- La4N3 [R-3m]: r2SCAN+rVV10 per-atom electron population of the occupied La(5d) states 1.6, EF-referenced center of mass of the occupied La 5d partial DOS -2.47 eV, per-atom electron population of the occupied La(4f) states 0.2, EF-referenced center of mass of the occupied La 4f partial DOS -2.53 eV, per-atom electron population of the occupied N(2p) states 3.9, EF-referenced center of mass of the occupied N 2p partial DOS -3.04 eV
- C10H7F2MnO2 [P-1, no. 2]: r2SCAN+rVV10 formation energy -0.30 eV/atom